First-principles data

We ran HSE on the Rh_i^{0} defect in Rb2KRhCl6 [P-3m1, trigonal] (30-atom supercell, referenced to the pure elements) and found that its formation energy is 2.33 eV. When a neutral Ga vacancy in Ti5InGa2 [I4/mcm] (32-atom cell, from the pure elements) is calculated with LDA (remark: doubtful: it includes the strain energy of another functional's geometry), the formation energy is 2.89 eV. When the Si_Ge^{0} defect (6-fold site) in ZrNi3Ge2Si2 [Pm, monoclinic] (32-atom supercell, referenced to the pure elements) is calculated with r²SCAN, the formation energy is -0.66 eV. When the V_Sn^{0} defect (site 1 of 2) in Sn2F3Cl [P213, cubic] (24-atom supercell, referenced to the pure elements) is calculated with r²SCAN, the formation energy is 2.53 eV. We ran WC on the Ta_Sr^{0} defect in Sr2NiTaO6 [I4/m, tetragonal] (40-atom supercell, referenced to the pure elements) (remark: doubtful: it includes the strain energy of another functional's geometry) and found that its formation energy is 1.20 eV. We ran GGA-PBEsol on the V_Te^{0} defect (site 1 of 5) in Cd4ZnTe5 [Cm, monoclinic] (30-atom supercell, referenced to the pure elements) and found that its formation energy is 2.54 eV. We ran r²SCAN on the V_Pd^{0} defect in Ba4PdZn3 [Pmm2, orthorhombic] (32-atom supercell, referenced to the pure elements) and found that its formation energy is 1.61 eV. When the Zr_i^{0} defect in Na2MnZrSe4 [P2/m, monoclinic] (32-atom supercell, referenced to the pure elements) is calculated with BEEF-vdW (remark: not the ground state; doubtful: it includes the strain energy of another functional's geometry), the formation energy is -0.24 eV. When a neutral Al vacancy (site 3 of 3) in La2AgCu3Al4 [P-4m2] (30-atom cell, from the pure elements) is calculated with r²SCAN, the formation energy is 1.55 eV. When the V_Cu^{0} defect (next to 8 Al, 5 Cu and 1 Mn) in MnCu3Al4 [P4/mmm, tetragonal] (32-atom supercell, referenced to the pure elements) is calculated with MACE-MPA-0 (machine-learned potential), the formation energy is 0.29 eV. When a neutral Y vacancy (3-fold site) in Y10Ga3As3 [P-62m] (32-atom cell, from the pure elements) is calculated with HSE (remark: doubtful: it includes the strain energy of another functional's geometry), the formation energy is 2.58 eV. We ran GGA-PBEsol on the V_Ti^{0} defect in Ti2Co4Al3 [P-3m1, trigonal] (36-atom supercell, referenced to the pure elements) and found that its formation energy is 2.80 eV. When the Si_Au^{0} defect in BaAuIn2Si [I4mm, tetragonal] (25-atom supercell, referenced to the pure elements) is calculated with SOGGA (remark: doubtful: it includes the strain energy of another functional's geometry), the formation energy is 1.18 eV. When the V_Sb^{0} defect in YCu2Sb2S2O4 [I4/mmm, tetragonal] (44-atom supercell, referenced to the pure elements) is calculated with MS0 (remark: doubtful: it includes the strain energy of another functional's geometry), the formation energy is 2.35 eV. We ran r²SCAN+D3(BJ) on a neutral N vacancy in ThNAt [P4/nmm] (24-atom cell, from the pure elements) and found that its formation energy is 5.16 eV. We ran PET-OMat-S (machine-learned potential) on the Al_Ru^{0} defect in MnRuNiAl [F-43m, cubic] (32-atom supercell, referenced to the pure elements) and found that its formation energy is 0.56 eV. We ran HSE on a neutral Al vacancy (site 2 of 2) in VAl4O7 [Cmcm] (48-atom cell, from the pure elements) (remark: doubtful: it includes the strain energy of another functional's geometry) and found that its formation energy is 4.79 eV. When a neutral Ta vacancy in ZrTa2Ir9 [P4/mmm] (24-atom cell, from the pure elements) is calculated with r²SCAN, the formation energy is 5.75 eV. We ran r²SCAN+D3(BJ)-ATM on the Li_i^{0} defect in pyrite-type palladium pernitride (palladium-rich, 48 atoms/cell) (remark: doubtful: it includes the strain energy of another functional's geometry) and found that its formation energy is -0.12 eV. When the Ta_Cu^{0} defect in TiTaCu2Ge4 [P4mm, tetragonal] (32-atom supercell, referenced to the pure elements) is calculated with mBEEF (remark: doubtful: it includes the strain energy of another functional's geometry), the formation energy is 1.39 eV. When a neutral La-on-Y antisite in La3YGa4 [P4/mmm] (32-atom cell, from the pure elements) is calculated with PET-OMat-S (machine-learned potential), the formation energy is 0.12 eV. We ran AM05 on a neutral P vacancy (site 2 of 3) in Ga6P3As2Sb [Pm] (24-atom cell, from the pure elements) (remark: doubtful: it includes the strain energy of another functional's geometry) and found that its formation energy is 2.86 eV. When the V_Sc^{0} defect in LaScTl2Se4 [P2/m, monoclinic] (32-atom supercell, referenced to the pure elements) is calculated with HSE (remark: doubtful: it includes the strain energy of another functional's geometry), the formation energy is 6.94 eV. When the V_P^{0} defect in Pd8Zn2P [P4/mmm, tetragonal] (44-atom supercell, referenced to the pure elements) is calculated with r²SCAN+D3(BJ)-ATM, the formation energy is 3.65 eV. We ran r²SCAN on a neutral La vacancy in La2PdZnO6 [R-3] (30-atom cell, from the pure elements) and found that its formation energy is 12.98 eV. We ran HSE on the V_Co^{0} defect in MgZrCo4 [F-43m, cubic] (24-atom supercell, referenced to the pure elements) (remark: doubtful: it includes the strain energy of another functional's geometry) and found that its formation energy is 0.99 eV. When the V_Zn^{0} defect (14-fold site) in Ru4Zn2SnGe [P4/mmm, tetragonal] (32-atom supercell, referenced to the pure elements) is calculated with HSE (remark: doubtful: it includes the strain energy of another functional's geometry), the formation energy is 2.85 eV. When a neutral B vacancy in BaAg2BSe4 [I-42m] (32-atom cell, from the pure elements) is calculated with r²SCAN, the formation energy is 2.62 eV. When a neutral Al-on-Hf antisite in HfAuAl [P31m] (27-atom cell, from the pure elements) is calculated with r²SCAN, the formation energy is 0.99 eV. When the V_Hg^{0} defect in Hg2SiTe4 [I-42m, tetragonal] (35-atom supercell, referenced to the pure elements) is calculated with LDA (remark: doubtful: it includes the strain energy of another functional's geometry), the formation energy is 1.78 eV. We ran PET-OMat-S (machine-learned potential) on the Li_i^{0} defect in Cs3PS3 [R3m, rhombohedral] (56-atom supercell, referenced to the pure elements) and found that its formation energy is 0.18 eV. When the Te_Se^{0} defect in Rb3NbSe3Te [R3m, rhombohedral] (32-atom supercell, referenced to the pure elements) is calculated with SevenNet-l3i5 (machine-learned potential), the formation energy is 0.58 eV.